When LiGaSe2 (lithium gallium diselenide) (P4/nmm) (Pccm configuration, 0% heteroatomic pairs) is calculated with LDA (remark: doubtful: it includes the strain energy of another functional's geometry), the energy difference ΔE with respect to the Ibam ordered configuration is 275.6 meV/atom.